compound	case	method	remark	result
cubic diamond (carbon)	complex of substitutional nitrogen and substitutional magnesium (N(C)–Mg(C)), charge 0, spin 1/2, about Cs symmetry, nucleus: C with 4 C at 1.49 to 1.56 Å and 1 Mg at 2.53 Å, 1.49 Å from the atom with the most spin, mean of 2 alike	PBEsol on HSE06 geometries	not a gapped ground state in this method	¹³C isotropic hyperfine parameter a_iso -9.63 MHz; ¹³C anisotropic hyperfine parameter b (A∥ = a + 2b) 1.93 MHz; integrated spin magnetization in the atom's Voronoi volume 0.011 electrons
3C-carborundum	complex of nitrogen on the carbon site and a carbon-on-silicon antisite defect (N(C)–C(Si)), 3C polytype, charge 0, spin 1/2, about C3v symmetry, nucleus: C with 3 C at 1.56 Å, part of the defect and with the most spin	r²SCAN on HSE06 geometries	in a test radical the isotropic part was over 25% off the all-electron value	¹³C isotropic hyperfine parameter a_iso 124 MHz; ¹³C anisotropic hyperfine parameter b (A∥ = a + 2b) 47.8 MHz